Computed values

We ran LDA on a (100)-oriented HfNiAs<sub>2</sub> surface (P4/nmm) (film thickness 9.5 Å) and found that its work function is 4.67 eV.
We ran r²SCAN on a (10-10) film of Mg2Eu (about 11 Å thick, with Sr for the outermost Eu) and found that its work function is 2.79 eV.
We ran HSE on a (010)-oriented RuMo<sub>2</sub>V<sub>3</sub> surface (Cmmm) (film thickness 12.8 Å) and found that its work function is 4.46 eV.
We ran HSE on a slab model of the (100) surface of ZnLaAs<sub>2</sub> (film thickness ~8 Å, plane indexed on the ordered lattice, Ag replacing the outermost Zn atoms) (remark: doubtful: this k-mesh is coarse for a metal) and found that its work function is 3.50 eV.
When a (110)-oriented ZnW<sub>2</sub>Ti<sub>3</sub> surface (P4/mmm) (film thickness 9.0 Å) is calculated with GGA-PBEsol, the work function is 4.73 eV.
When the (100) surface of ZrNbGa (P4/nmm) (9.6 Å film) is calculated with optB88-vdW, the work function is 3.94 eV.
When a (110)-oriented PdRuSc<sub>2</sub> surface (P4/mmm) (film thickness 6.8 Å) is calculated with v2-sregTM, the work function is 4.16 eV.
We ran GGA-PBEsol on a (110)-oriented Ir<sub>5</sub>CrV<sub>4</sub> surface (P4/mmm) (film thickness 7.6 Å) and found that its work function is 4.95 eV.
When the (010) surface of NbRu3Ni2Al4 (Amm2) (6.3 Å film) is calculated with HSE, the work function is 4.78 eV.
When a slab model of the (11-20) surface of AuBaGe (film thickness ~9 Å, plane indexed on the ordered lattice, Ca replacing the outermost Ba atoms) is calculated with HSE, the work function is 3.88 eV.
When a chlorine dopant on a tellurium site in a sheet of Sc<sub>2</sub>PTe<sub>2</sub> (4.17% Cl-doped) is calculated with SG4 (remark: doubtful), the work function is 5.05 eV.
We ran BEEF-vdW on a (100)-oriented Cu<sub>4</sub>MnS<sub>5</sub> surface (I-4) (film thickness 16.2 Å) and found that its work function is 5.86 eV.
When an atomically thin sheet of ReMoS<sub>3</sub>Se (P2/m) (1L) is calculated with HSE06+D3(BJ) (remark: doubtful), the work function is 4.77 eV.
When a (001) film of ZrNb2Mo2 (about 9 Å thick (on the ordered crystal's own axes)) is calculated with LDA, the work function is 4.68 eV.
We ran r²SCAN on a (100)-oriented NiPtFeMo surface (I-4m2) (film thickness 7.2 Å) (remark: doubtful) and found that its work function is 4.65 eV.
When a (110) film of Pd2AuZn (about 9 Å thick) is calculated with HSE, the work function is 4.88 eV.
When the (110) surface of TiAgCuAl (P4mm) (8.0 Å film) is calculated with LDA, the work function is 4.33 eV.
When a slab model of the (110) surface of HgPt (thickness: approx. 8 Å) is calculated with r²SCAN, the work function is 4.78 eV.
When a (100)-oriented InPtRhHf surface (I-4m2) (film thickness 4.2 Å) is calculated with v2-sregTM, the work function is 4.21 eV.
When a (101)-oriented Zn<sub>5</sub>Ag<sub>4</sub>Pd surface (P4/mmm) (film thickness 9.1 Å) is calculated with HSE, the work function is 3.97 eV.
We ran HSE on a (10-11)-oriented CuNi surface (R-3m) (film thickness 6.4 Å) and found that its work function is 4.21 eV.
We ran HSE on the (110) surface of Ta2MoPd (P4/mmm) (11.4 Å film) and found that its work function is 4.57 eV.
We ran HSE on a (100)-oriented Al<sub>2</sub>CuNiLa surface (P4/nmm) (film thickness 6.3 Å) and found that its work function is 3.53 eV.
When a (110)-oriented Zr<sub>6</sub>C<sub>2</sub>N surface (P4<sub>2</sub>/mnm) (film thickness 7.7 Å) is calculated with HISS, the work function is 3.32 eV.
We ran GGA-PBEsol on a (100)-oriented AlMn<sub>5</sub> surface (Cmmm) (film thickness 5.8 Å) (remark: doubtful) and found that its work function is 5.01 eV.
When a (110)-oriented Nb<sub>5</sub>S<sub>2</sub> surface (I4/mmm) (film thickness 4.7 Å) is calculated with HSE, the work function is 3.94 eV.
We ran r²SCAN+D3(BJ) on the (100) surface of LaIr2GaGe (P4/nmm) (8.4 Å film) and found that its work function is 3.83 eV.
When a (001)-oriented Rh<sub>8</sub>ZrSb<sub>2</sub> surface (Immm) (film thickness 18.2 Å) is calculated with HSE, the work function is 4.89 eV.
We ran GGA-PBEsol on a slab model of the (0001) surface of Sn<sub>3</sub>Ni<sub>2</sub> (ca. 12 Å thick, outermost tin exchanged for aluminum) and found that its work function is 4.46 eV.
We ran GGA-PBEsol on the (100) surface of Co2PtNi (I4/mmm) (3.6 Å film) and found that its work function is 5.08 eV.
When the (001) surface of TiSiGe (P2/c) (8.4 Å film) is calculated with r²SCAN, the work function is 4.38 eV.
When a slab model of the (0001) surface of W<sub>3</sub>Ti<sub>2</sub> (~9 Å slab cut parallel to {111} of the cubic parent structure, with Ge occupying the outermost Ti sites) is calculated with r²SCAN, the work function is 5.06 eV.